interstitial O at the coincidence interface of NiAl(110) with Si-terminated 3C-SiC(111), most stable interstitial site, one solute atom per 1.16 nm², matched at 10:14 surface cells, rotated by 10.9°, SiC strained by 1.4% and -0.6% by r2SCAN (remark: not checked against measurements; an idealized interface, with no sites tried inside the SiC) -> segregation energy from an interstitial site in bulk NiAl (negative if bound) -3.39 eV
clean Si(001)-2×1, reaction Si3H8(g) → Si3H7* + H* (dissociative adsorption) at neighbouring atoms of two dimers in one row (bare Si and bare Si), 2.36 nm² cell by r2SCAN+rVV10 (remark: this method missed its lab check on barriers; other bonds change too) -> reverse barrier 3.35 eV
Hf(OiPr)4 adsorbed on bare Ru(0001), coverage 0.63 per nm², intact by vdW-DF2 -> shortest bond from adsorbate Hf to surface Ru 2.69 Å
BC adsorbed on Al/Co-terminated CoAl(110) by rev-vdW-DF2 -> shortest bond from adsorbate B to surface Co 1.92 Å, shortest bond from adsorbate B to surface Al 2.19 Å, shortest bond from adsorbate C to surface Co 1.92 Å, shortest bond from adsorbate C to surface Al 1.99 Å, B-C bond length within the adsorbate 1.48 Å
(335)-oriented NiSi2 surface, fluorite structure, unreconstructed, terrace ending in a whole Si-Ni-Si layer, vicinal to (111), third lowest-energy edge termination in PBEsol at midway chemical potentials, whose least coordinated atom is Ni with 4 neighbours, with 1 fewer Si atom per period than the crystal and its terraces would have by PBEsol (remark: not checked against measurements) -> work function 4.52 eV
manganese–tin neutral-atom pair in isolation, lowest electronic state found, head-on collision, by centre-of-mass energy by scalar-relativistic CCSD(T) (remark: not checked against measurements; less sure, as one determinant describes the pair poorly) -> distance of closest approach (at 100 eV) 1.118 Å, distance of closest approach (at 300 eV) 0.853 Å
Zr2Si [I4/mcm], (001) top surface, current along [100], single crystal with fully diffuse surfaces by r2SCAN + a Boltzmann size-effect model (remark: not checked against measurements; its bulk resistivity comes from a calculation that missed its lab check) -> thin-film resistivity at 295 K (5 nm thick) 58.7 μΩ cm, thin-film resistivity at 295 K (10 nm thick) 45.9 μΩ cm, thin-film resistivity at 295 K (20 nm thick) 38.6 μΩ cm
the reaction CNH* → NH* + C* on Si-terminated tetragonal MoSi2(112) by RPBE//rev-vdW-DF2 (remark: not checked against measurements; the surface itself rearranges) -> reaction energy (each species adsorbed separately) -0.20 eV
zinc blende AlN with In on 4.17% of the cation sites, stress-free, one quasi-random Al46In2N48 cell by HSE06 on r2SCAN+rVV10 geometries (remark: not checked against measurements) -> energy relative to the wurtzite phase 47.9 meV per formula unit
amorphous InGaZnO_x (In/Ga/Zn molar ratio 4/2/3), O atom (bonded to 1 In and 2 Ga; 2.76 Å from the defect) at interstitial H (charge -1; as a hydroxyl; nearest metals Ga at 2.2 Å, Zn at 2.2 Å, Ga at 2.5 Å, Zn at 2.6 Å and In at 3.1 Å) by LAK on r2SCAN geometries (remark: such values missed their lab check; a learned potential made the glass; metals trap two of the electrons, and in HSE06 such forms are almost never as stable as charge +1; includes a lasting rearrangement of the glass) -> quadrupole coupling C_Q of ¹⁷O 5.68 MHz
wurtzite AlN with Mg on 8.33% of the cation sites and Si on 8.33% of the cation sites, (0001) film at 0% biaxial strain, one quasi-random Al40Mg4Si4N48 cell, single domain by LDA (remark: the same calculation in r2SCAN+rVV10 missed its lab check) -> piezoelectric constant d33,f of a clamped film (along its normal) 4.68 pm/V
β-Si3N4, Si–vacancy complex (Si_N–v_N), charge -1, spin 1/2, on the N site with 3 Si at a mean 1.74 Å and the N site with 3 Si at a mean 1.74 Å, about C1 symmetry, nucleus: Si with 3 Si at 2.17 to 2.21 Å, part of the defect, 2.54 Å from the atom with the most spin by DD-PBE0 on HSE06 geometries (remark: this charge is never the stable one) -> net spin on the atom (in its Voronoi cell) 0.101 electrons
decomposition of adsorbed Al(iPr-amd)(CH3)2 to adsorbed Al(CH3)2 and adsorbed N,N'-diisopropylacetamidinate on the NiAl(110) surface terminated by both aluminum and nickel, iPr-amd: N,N'-diisopropylacetamidinate by harmonic transition-state theory on optB88-vdW//rev-vdW-DF2 (remark: the same calculation in rev-vdW-DF2 missed its lab check on barriers) -> log10 of the forward rate constant in s⁻¹ (200 °C) 8.7, log10 of the forward rate constant in s⁻¹ (300 °C) 9.0, log10 of the forward rate constant in s⁻¹ (400 °C) 9.2, log10 of the backward rate constant in s⁻¹ (300 °C, per site at unit coverages) 8.3, log10 of the reaction probability per collision from the gas (300 °C) -0.8
amorphous In-Ga oxide (In:Ga = 1:2), O atom (bonded to 1 In and 2 Ga; 3.16 Å from the defect) at an O vacancy (charge 0; the missing O was bonded to 2 In and 1 Ga; nearest metals Ga at 1.6 Å, In at 1.9 Å, In at 2.4 Å, Ga at 3.0 Å and Ga at 3.4 Å) by r2SCAN (remark: not checked against measurements; a learned potential made the glass; with the core hole its sign may differ) -> initial-state O 1s binding-energy shift (relative to its element's mean in the defect-free film) -0.31 eV, initial-state O 1s binding-energy shift (relative to the same atom without the defect) 0.08 eV
Mo/Ir(2 ML)/Rh(111) (single adatom, pseudomorphic film) by PBEsol (remark: the same calculation in r2SCAN+rVV10 missed its lab check on metal adatoms; the added element's arrangement is assumed) -> adsorption energy from the free atom (negative if bound) -5.912 eV
HI dissociation step (HI* → H* + I*) on PtSi(011) with Si termination in the b < a < c setting by RPBE//rev-vdW-DF2 (remark: not checked against measurements) -> reaction energy (each species adsorbed separately) -2.00 eV
LiRh2Ge [#225], r2SCAN structure by PBEsol + Boltzmann transport with a constant relaxation time (remark: the same calculation in r2SCAN missed its lab check on Hall coefficients for a constant mean free path) -> ordinary weak-field Hall coefficient at 295 K (negative if electron-like) 2.40 ×10⁻¹⁰ m³/C
single Mo adatom on the Cu(111) surface alloy with 25 at.% Ti in the outermost layer by RPBE (remark: the same calculation in r2SCAN+rVV10 missed its lab check on metal adatoms; the added element's arrangement is assumed) -> adsorption energy from the free atom (negative if bound) -2.697 eV
clean (110) surface of molybdenum, tetrakis(dimethylamido)hafnium adsorbed on a full inhibitor layer of (dimethylamino)trimethylsilane (bound by SiMe3(NMe2) → SiC5H14N* + ½ H2; 2.0 per nm²), less one molecule per cell,, 1.54 nm² cell by rev-vdW-DF2//r2SCAN+rVV10 (remark: not checked against measurements) -> molecular adsorption energy (negative if bound) -2.02 eV
the reaction CCHCHCC* → CCHCHC* + C* on Ir(211) by harmonic transition-state theory on rev-vdW-DF2 (remark: this method missed its lab check on barriers; the barrier may be too low, as DFT didn't follow the whole path) -> log10 of the forward rate constant in s⁻¹ (200 °C) 0.4, log10 of the forward rate constant in s⁻¹ (300 °C) 2.7, log10 of the forward rate constant in s⁻¹ (400 °C) 4.4, log10 of the backward rate constant in s⁻¹ (300 °C, per site at unit coverages) 1.9
W vacancy in free-standing monolayer 2H-WSe2 under 2% biaxial tensile strain by HSE06 (remark: a charge is only barely stable; such values missed their lab check) -> transition level above valence band (+1/0) 0.08 eV, transition level below conduction band (+1/0) 1.71 eV, transition level relative to the vacuum level (+1/0) -5.48 eV
a-InGaZnO4 at a low density of 5.24 g/cm³, In atom (bonded to 6 O; 3.59 Å from the defect) at an O vacancy (charge 0; the missing O was bonded to 2 In and 1 Ga; nearest metals In at 1.7 Å, In at 1.8 Å, Ga at 2.2 Å, Ga at 2.9 Å and In at 3.4 Å) by HSE06 on r2SCAN geometries (remark: such values missed their lab check, which had only other elements; a learned potential made the glass; the sign means little, as η is near 1) -> quadrupole coupling C_Q of ¹¹⁵In 244 MHz
monoclinic Ga2O3, interstitial Cr atom (Cr_i), with the pure elements as reservoirs by HSE06 (remark: a lower state may be missing; a hybrid suits this metal reservoir poorly; not checked against measurements) -> formation energy with Fermi level in mid gap -0.85 eV, most stable charge with Fermi level in mid gap 3 e, formation energy with Fermi level at valence band top (charge +4) -8.08 eV, formation energy with Fermi level at valence band top (charge +3) -7.19 eV, formation energy with Fermi level at valence band top (charge +2) -3.63 eV, formation energy with Fermi level at valence band top (charge +1) 0.18 eV
Al2La [#227], interstitial O atom (O_i) by RPBE (remark: not checked against measurements) -> formation energy relative to that of O's most stable site (extreme Al-rich limit, where a native defect costs no energy) 0.04 eV, formation energy relative to that of O's most stable site (extreme La-rich limit, where a native defect costs no energy) 0.00 eV, formation energy relative to that of O's most stable site (chemical potentials midway between their two extremes) 0.00 eV
α-cristobalite SiO2(101) with 4.9 single silanols per nm², reaction O-AlEt2* + NH2 → O-AlEt(CH2CH2)* + NH3 (hydrogen abstraction by a radical; following O-H* + AlEt3 → O-AlEt2* + C2H6; the grafted Al is bonded to one O and one OH of the surface), 1.63 nm² cell by transition-state theory on RPBE//r2SCAN+rVV10 (remark: not checked against measurements; depends by tenths of an eV on whether the radical is hydrogen-bonded; depends on whether the radical takes a hydrogen bond) -> log10 of the rate of crossing the barrier in s⁻¹ (from the gas at 1 Torr, per free site, 100 °C) 3.8, log10 of the rate of crossing the barrier in s⁻¹ (from the gas at 1 Torr, per free site, 200 °C) 3.4, log10 of the rate of crossing the barrier in s⁻¹ (from the gas at 1 Torr, per free site, 300 °C) 3.2, log10 of the rate of crossing the barrier in s⁻¹ (from the gas at 1 Torr, per free site, 400 °C) 3.1, log10 of the rate constant of crossing the barrier in s⁻¹ (from the adsorbed state, 100 °C) 9.8, log10 of the rate constant of crossing the barrier in s⁻¹ (from the adsorbed state, 200 °C) 10.1
V_O near the a-HfO2/a-InGa3Zn2O8 interface, 2.6 Å into the amorphous InGa3Zn2O8 from interface 2, total charge 0, reaction: the O vacancy + H2 → 2 H on its cations by r2SCAN (remark: one path at one site in one model; the H2 is bound to the site; only H's modes are counted; not checked against measurements) -> zero-point correction to the forward barrier (with hydrogen) -0.109 eV, zero-point correction to the forward barrier (with deuterium) -0.077 eV, zero-point correction to the reverse barrier (with hydrogen) -0.066 eV, zero-point correction to the reverse barrier (with deuterium) -0.046 eV, zero-point correction to the reaction energy (with hydrogen) -0.043 eV, zero-point correction to the reaction energy (with deuterium) -0.031 eV
layered hexagonal phase of AlN containing lithium at 4.17% and vanadium at 4.17% of the cation sites, constrained to stay flat, stress-free, one quasi-random Al44Li2V2N48 cell by r2SCAN+rVV10 -> mean Bader charge of Al 2.53 e, mean Bader charge of Li 0.87 e, mean Bader charge of V 2.04 e, mean Bader charge of N -2.44 e
perovskite (SrHfO3)_8 cell with Al occupying 1 and Ta occupying 1 of the Hf positions, lowest arrangement found, stress-free, space group P-1, pseudocubic axes a ≤ b ≤ c by PBEsol on r2SCAN+rVV10 geometries (remark: not checked against measurements) -> mean Born effective charge of O along a -2.71 e, mean Born effective charge of O along b -2.71 e, mean Born effective charge of O along c -2.70 e
gaseous ScH2(NH2)⁺, doublet, rearranged, cation of: amidodihydridoscandium by ωB97X-D3(BJ) -> shortest Sc-H distance 1.788 Å, Sc-N distance 2.277 Å
gas-phase dissociation HfCl2(NEt2) → HfCl2 + NEt2 by PBE0-D3(BJ)//ωB97X-D3(BJ) (remark: not checked against measurements) -> bond dissociation energy at 0 K 4.08 eV
1.56 at.% Sb-substituted Si (Fd-3m, impurity density 7.7×10²⁰ cm⁻³), periodic array of neutral dopants, at the undoped r2SCAN lattice, no spin-orbit coupling by r2SCAN (remark: not checked against measurements) -> band velocity relative to the undoped band's (corrected for the array's band folding, at the Fermi surface) 1, spectral weight kept by the unfolded band (at the Fermi surface) 93 %, share of the band on Sb (at the Fermi surface) 5.5 %, share of the band on the replaced atom before doping (at the Fermi surface) 1.6 %
β-W-type Nb3In, r2SCAN structure by r2SCAN with spin–orbit coupling (remark: the lattice has imaginary phonons at 295 K in one or more functionals) -> ballistic conductance per area (across the (001) plane) 0.817 ×10¹⁵ S/m², ballistic conductance per area (across the (110) plane) 0.858 ×10¹⁵ S/m², ballistic conductance per area (across the (111) plane) 0.874 ×10¹⁵ S/m²